First-principles data

evGW0@r²SCAN run on ZnSnS₂ (space group P6₃mc, No. 186), in the unit cell of SnZnSe₂ finished: calculated direct band gap = 2.193 eV
r²SCAN+D3(BJ) run on Al2SSe2 (space group P-3m1) finished: calculated direct band gap = 1.717 eV
SCAN+rVV10 run on rhombohedral BiBaO₃, -1% uniaxial strain parallel to [0001] finished: calculated direct band gap = 1.223 eV
HSE06+D3(BJ) run on C6Cl2N2S4 (space group P21/c), at 2 GPa finished: calculated direct band gap = 1.332 eV
rVV10 run on C₇H₁₀Se₅ (space group P1, No. 1) finished: calculated direct band gap = 1.421 eV
r²SCAN+rVV10 run on Sc₄Sb₂Se₉ (space group Cm, No. 8) finished: calculated direct band gap = 0.960 eV
DD-RSH-CAM run on HfO2 (space group Pbcn), +1.5% uniaxial strain along [001], other dimensions held finished: calculated direct band gap = 7.478 eV; vs expt.: unstrained HfO2 (phase not stated): smallest direct gap 5.9 eV
HSE06+D3 run on CO₂ (space group P4₂/mnm, No. 136), under an applied pressure of 2 GPa finished: calculated direct band gap = 9.039 eV
GW (G0W0 from r²SCAN) run on PtBaO₃ (space group P6₃22, No. 182) finished: calculated direct band gap = 4.074 eV
HSE06+D3(BJ) run on As₂S₃ (space group P2₁/m, No. 11), in the unit cell of Sb₂S₃ finished: calculated direct band gap = 1.133 eV, orientationally averaged effective hole mass (harmonic average) = 0.414 mₑ, median photon energy of the optical transitions = 2.515 eV; vs expt.: unstrained As2S3 (phase not stated): smallest direct gap 2.9 eV (single crystal, 10 K, strong direct-transition edge, optical absorption)
PBE0@PBE run on ordered In₀.₇₅Ga₀.₂₅Se (space group P3m1, No. 156), -0.8% uniaxial strain parallel to [112̄0] finished: calculated direct band gap = 1.746 eV
r²SCAN run on KLiSn4Cl10 (space group I422), at 4.5 GPa finished: calculated direct band gap = 3.070 eV
HSE06 run on K₃AsP₂ (space group C2/c, No. 15), +1.6% uniaxial strain parallel to [100] finished: calculated direct band gap = 1.339 eV
vdW-DF-cx run on C5H10F6N2O4S2 (space group P21/c) finished: calculated direct band gap = 5.922 eV
r²SCANh+SOC run on Al₂B₄As₃PSb₂ (space group Cm, No. 8), +1.5% uniaxial strain parallel to [010] finished: calculated direct band gap = 1.071 eV
r²SCANh run on C₂₈H₁₄O₆ (space group P2₁/c, No. 14) finished: calculated direct band gap = 1.126 eV
revPBE0 run on C₁₀F₈ (space group P2₁/c, No. 14), under an applied pressure of 1.5 GPa finished: calculated direct band gap = 4.724 eV
B3LYP run on SnPb₅S₃Te₃ (space group P3m1, No. 156), -1.2% uniaxial strain parallel to [0001] finished: calculated direct band gap = 1.156 eV
HSE06+D3(BJ) run on AuScP₂Se₆ (space group P3̄1c, No. 163) finished: calculated direct band gap = 2.045 eV
HSE12 run on TaScN₂O (space group P4mm, No. 99) finished: calculated direct band gap = 3.030 eV
HSE06 run on C₆H₁₆I₂N₂Pd (space group C2/c, No. 15), under an applied pressure of 3 GPa finished: calculated direct band gap = 2.650 eV, orientationally averaged effective hole mass (harmonic average) = 1.457 mₑ
LDA run on BiAsTe₃ (space group R3m, No. 160) (remark: doubtful: the gap is so narrow that the bands may be crossed or inverted) finished: calculated direct band gap = 0.058 eV
rVV10 run on C₇H₆ClNO₂ (space group P1̄, No. 2) finished: calculated direct band gap = 3.400 eV
HSE06 run on GaCd₂CuS₄ (space group I4̄2m, No. 121), -0.5% uniaxial strain parallel to [001] finished: calculated direct band gap = 1.934 eV, orientationally averaged effective hole mass (harmonic average) = 0.776 mₑ, E_strained − E_unstrained = 0.084 meV/atom, uniaxial stress σ (positive in tension) = -0.242 GPa
MN15 run on Nb₂MgS₄ (space group Pnnm, No. 58) finished: calculated direct band gap = 2.962 eV
PBE0 run on V₂Ag₂MgBaO₈ (space group P3̄, No. 147), +1.6% uniaxial strain parallel to [0001] finished: calculated direct band gap = 5.375 eV
r²SCAN0 run on AlKS₂ (space group C2, No. 5) finished: calculated direct band gap = 5.458 eV
HSE06+D3 run on C7H5BrO2 (space group P21) finished: calculated direct band gap = 3.320 eV
HSE06 run on CdAgF₃ (space group Pm3̄m, No. 221) finished: calculated direct band gap = 4.546 eV
HSE06 run on Ga₃InBP₅ (space group R3m, No. 160), (112̄0) in-plane biaxial strain of -2.25%, no out-of-plane cell relaxation finished: calculated direct band gap = 0.914 eV, E_strained − E_unstrained = 15.35 meV/atom, half-trace of the in-plane stress tensor (compression negative) = -5.771 GPa
r²SCAN run on ordered Zn₀.₅Cd₀.₅KF₃ (space group P4/mmm, No. 123), under an applied pressure of 3 GPa finished: calculated direct band gap = 5.640 eV
sX-LDA run on Al3B2Sb5 (space group I-4m2), -1.5% biaxial strain in the (001) plane finished: calculated direct band gap = 0.490 eV